Calculated properties

formula, case, method, remark, ΔETS relative to the clean surface (gas-phase reference for both) [eV]
"AlH(CH3)2* → AlH(CH3)* + CH3* on the (111) face of Al3Sc, Al/Sc-terminated, with 2.5 acac nm⁻² preadsorbed", "2.03 nm² cell, acac: acetylacetonate", RPBE//rev-vdW-DF2, the clean surface's cell may differ in width, 0.19
the reaction AlCl3* → AlCl2* + Cl* on Al/Ni-terminated NiAl(110) precovered with 3.0 (EtCp) per nm², 1.64 nm² cell, RPBE//rev-vdW-DF2, it binds differently on the clean surface; the clean surface's cell may differ in width, 0.53
"loss of one F atom from adsorbed IrF6 to the Ir(111) surface, leaving IrF5* and F*, at a zinc precoverage of 15.5 atoms per nm²", A = 1.03 nm², RPBE//rev-vdW-DF2, it binds differently on the clean surface, -1.25
"loss of one H atom from adsorbed CH3CH2I to the Mo(110) surface, leaving CH2CH2I* and H*, at a chlorine precoverage of 8.9 atoms per nm²", A = 1.12 nm², r²SCAN+rVV10//rev-vdW-DF2, "the same calculation in rev-vdW-DF2 missed its lab check on clean surfaces' barriers; the barrier may be too high, as the path starts above the reactants' lowest state; the layer rearranges into a higher form than its reference, and a lower one may exist; the clean surface's value is doubtful; it binds differently on the clean surface", 2.80
reaction Al(N(CH3)2)3* → Al(N(CH3)2)2* + N(CH3)2* on Al-terminated θ-CuAl2(001) precovered with 6.6 I per nm², A = 1.83 nm², optB88-vdW//rev-vdW-DF2, "the same calculation in rev-vdW-DF2 missed its lab check on clean surfaces' barriers; the surface itself rearranges; only an estimate, as no saddle converged; it binds differently on the clean surface; further bonds break past the saddle", 5.02
the reaction BH3* → BH2* + H* on Ru(0001) precovered with 1.3 hfac per nm², "1.59 nm² cell, hfac: hexafluoroacetylacetonate", rev-vdW-DF2, this method missed its lab check on clean surfaces' barriers; the clean surface's cell may differ in width, -0.06
reaction Al(C2H5)3* → Al(C2H5)2* + C2H5* on Al-terminated γ-TiAl(110) precovered with 17.5 F per nm², A = 1.37 nm², RPBE//rev-vdW-DF2, "the layer has a lower arrangement that the search missed; the barrier may be too high, as the path starts above the reactants' lowest state; the surface itself rearranges; the search may have missed a lower arrangement of the layer; may include a further rebuilding of the surface; it binds differently on the clean surface", 0.66
decomposition of SiH3Cl* to SiH2Cl* + H* over silicon-terminated tetragonal WSi2(112) with preadsorbed fluorine (16.9 atoms/nm²), A = 1.24 nm², rev-vdW-DF2, "this method missed its lab check on clean surfaces' barriers; the layer has a lower arrangement that the search missed; the barrier may be too high, as the path starts above the reactants' lowest state; the surface itself rearranges; the layer rearranges into a higher form than its reference, and a lower one may exist; may include a further rebuilding of the surface; the clean surface's value is doubtful", 2.21
the reaction RhF6* → RhF5* + F* on Rh(111) precovered with 6.0 NH per nm², 1.01 nm² cell, RPBE//rev-vdW-DF2, "the layer rearranges into a higher form than its reference, and a lower one may exist; it binds differently on the clean surface", -0.24
"surface step Ru(CO)4(ads) → Ru(CO)3(ads) + CO(ads) on RuSi(110) (CsCl type, Ru/Si termination) with 14.4 preadsorbed Si per nm²", A = 0.97 nm², r²SCAN+rVV10//rev-vdW-DF2, the same calculation in rev-vdW-DF2 missed its lab check on clean surfaces' barriers; the clean surface's value is doubtful, 1.18
reaction Co(iPr-amd)2* + H* → Co(iPr-amd)* + HiPr-amd* on Co/Si-terminated CoSi(100) precovered with 10.2 H per nm², "1.56 nm² cell, HiPr-amd: N,N'-diisopropylacetamidine, iPr-amd: N,N'-diisopropylacetamidinate", r²SCAN+rVV10//rev-vdW-DF2, "the same calculation in rev-vdW-DF2 missed its lab check on clean surfaces' barriers; the barrier may be far too high, as the path may not begin at the reactant's lowest pose; close to its periodic image, so may depend on the cell's size; the clean surface was searched harder than the layer; the slab's lower magnetic state isn't used; the clean surface's cell may differ in width; it binds differently on the clean surface", 2.65
reaction Ru(Me-amd)2(CO)2* → Ru(Me-amd)2(CO)* + CO* on Al-terminated RuAl(100) precovered with 22.3 Ru per nm², "1.61 nm² cell, Me-amd: N,N'-dimethylacetamidinate", rev-vdW-DF2, this method missed its lab check on clean surfaces' barriers; the program warned about an electronic state; the search may have missed a lower arrangement of the layer; it binds differently on the clean surface, -5.13